DFT results

rev-vdW-DF2//r2SCAN+rVV10 gives RuO4 on the fully Si–H terminated Si(111) surface (coverage 0.87 per nm², reacted: split into Ru (on Si), 2 × OH (with H from the surface, on Si) and 2 × O (on Si), 4 Ru-O bonds opened) (remark: not checked against measurements; other products may be lower) an E_ads for reactive adsorption from the gas phase (negative if exothermic) of -4.20 eV.
ωB97M-V//r2SCAN+rVV10 gives Al2Cl6 on the (101) face of low-cristobalite SiO2 bearing 4.9 single silanol groups per nm² (coverage 0.61 per nm², reacted: split into 2 × AlCl3 (on O), 2 Al-Cl bonds opened) (remark: the same calculation in r2SCAN+rVV10 missed its lab check; other products may be lower) an E_ads for reactive adsorption from the gas phase (negative if exothermic) of -1.93 eV.